Q: What does r2SCAN give for the lithium rhodium germanide LiRh₂Ge in No. 225 (using the LiCu₂Ge cell parameters)?
A: The mean density of states in a window of roughly ±0.2 eV centred on E_F is 0.243 states/eV per atom, the average Fermi velocity is 8.879 10⁵ m/s, the Drude plasma energy ħω_p averaged over directions is 6.368 eV and the direction-averaged ρλ is 10.97 10⁻¹⁶ Ω m².